Computed values

Within r²SCAN, Sr2Pd2Pt2P3 (I-4m2) is found to have an atomic volume of 18.9 Å³/atom. Within r²SCAN, ScCo2AlC (Cmcm) is found to have an absorptive part of the interband relative permittivity at 0.5 eV of 51, an absorptive part of the interband relative permittivity at 0.75 eV of 24, an absorptive part of the interband relative permittivity at 1 eV of 29, an absorptive part of the interband relative permittivity at 1.25 eV of 24, an absorptive part of the interband relative permittivity at 1.5 eV of 22 and an absorptive part of the interband relative permittivity at 2 eV of 17. RbTl2BSe3 (P2_1/m) was studied in r2SCAN+rVV10 shifted to the HSE06 gap, where its long-wavelength refractive index equals 2.63, its high-frequency dielectric constant ε∞ equals 6.92, its n(589 nm) equals 3.05, its optical birefringence (λ → ∞) equals 0.374, its birefringence (λ = 589 nm) equals 0.770 and its absorption threshold for vertical transitions at α = 1 μm⁻¹ equals 2.16 eV. RbCa(CO3)F (rubidium calcium fluorocarbonate) (P-6m2) was studied in r2SCAN shifted to the HSE06 gap, where its RI at 589 nm (polarization ⊥ c) equals 1.60 and its index of refraction along c at a wavelength of 589 nm equals 1.49.